First-principles data

## copper-doped CdTe (F-43m) with a dopant concentration of 9.0×10²⁰ atoms/cm³ (6.25% of the cadmium replaced), neutral dopants in a periodic supercell, lattice constants fixed at the undoped r2SCAN+rVV10 values, without SOC
HSE06 on r2SCAN geometries results
remark: not checked against measurements
band velocity relative to the undoped band's (corrected for the array's band folding, at the Fermi surface): 1
spectral weight kept by the unfolded band (at the Fermi surface): 78 %
share of the band on Cu (at the Fermi surface): 11 %
share of the band on the replaced atom before doping (at the Fermi surface): 1.0 %

## amorphous oxide with a metal composition of In:Ga:Zn = 3:2:1, Ga atom (neighbours O at 1.81, 1.82, 1.82 and 2.01 Å; nearest metal In at 2.85 Å; 2.9 Å from the defect) at an O vacancy (charge +2; the missing O was bonded to 1 In, 2 Ga and 1 Zn; nearest metals Zn at 2.4 Å, Ga at 2.5 Å, In at 2.8 Å, Ga at 2.9 Å and Ga at 3.5 Å)
LAK on r2SCAN geometries results
remark: such values missed their lab check; a learned potential made the glass
quadrupole coupling C_Q of ⁷¹Ga: 30.9 MHz
field-gradient asymmetry η: 0.25

## acetylacetonate release SiCl₂OC(CH₃)(CHC(CH₃)(O))* → acac* + SiCl₂* on mixed Co/Si-terminated CoSi₂(110), acac: acetylacetonate
harmonic transition-state theory on RPBE//rev-vdW-DF2 results
log10 of the forward rate constant in s⁻¹ (200 °C): 9.6
log10 of the forward rate constant in s⁻¹ (300 °C): 10.2
log10 of the forward rate constant in s⁻¹ (400 °C): 10.6
log10 of the backward rate constant in s⁻¹ (300 °C, per site at unit coverages): 9.7

## amorphous In-Ga oxide (In:Ga = 1:5), O atom (neighbours Ga at 1.88 Å (which has 5 O), Ga at 1.88 Å (4 O), Ga at 2.06 Å (5 O)), defect-free, quenched sample 5, 1 eV broadening, energy scale calibrated to ZnO's measured peak
LAK with a full core hole on r2SCAN geometries results
remark: such values missed their lab check; a learned potential made the glass
onset of the O K-edge absorption (where the cross-section reaches 0.25 Mb): 532.61 eV
centroid of the O K-edge absorption (over 528 to 548 eV): 539.09 eV
peak energy of the O K-edge absorption (1st of 3 peaks): 534.1 eV
peak energy of the O K-edge absorption (2nd of 3 peaks): 540.5 eV
peak energy of the O K-edge absorption (3rd of 3 peaks): 544.8 eV

## fcc Cu symmetric tilt Σ5 (310)/[001] GB with Li solute, one impurity atom per 0.81 nm²
RPBE results
remark: only its sign in r2SCAN was checked against measurements
Rice-Wang change in the work of separation per solute atom (negative if embrittling) (solute left where the cleavage finds it): -0.04 eV

## AlSc (Pm3̄m, cubic), lithium diffusion by exchange with a vacancy, substituting for Al, as a complex with a vacant Al site
PBEsol on r2SCAN geometries results
remark: the same calculation in r2SCAN missed its lab check; the whole cell distorts, so it may depend on the cell's size; an upper bound
activation energy of diffusion at a fixed vacancy concentration: 2.80 eV

## the reaction Al(C2H5)3* → Al(C2H5)2* + C2H5* on Al/Sc-terminated Al3Sc(111) precovered with 6.9 Cl per nm², 1.16 nm² cell
harmonic transition-state theory on RPBE//rev-vdW-DF2 results
remark: the layer rearranges into a higher form than its reference, and a lower one may exist; any barrier to entering the layer is left out; may be too fast, as any rise to the separated fragments isn't counted
log10 of the reaction probability per collision from the gas (300 °C, if the layer doesn't block it): -24.6

## Ta₂Si (I4/mcm, tetragonal), freestanding nanowire (growth direction [001], diameter 0.64 nm), Ta₆Si₄ per period, 10 atoms in total
RPBE on rescaled r2SCAN geometries results
remark: functionals differ widely on its moments
density of states at the Fermi level (broadened, with the Fermi level inside its gap): 0.0558 states/(eV atom)